1. Cu(HCO$_{2}$)$_{2}$ [P2$_{1}$/c, no. 14]: r2SCAN highest magnetic moment on any atom 0.67 μ_B, magnetization 0.00 T, magnetic energy difference ΔE = E$_{other}$ − E$_{FM}$ (lowest-energy other order) -23 meV per magnetic atom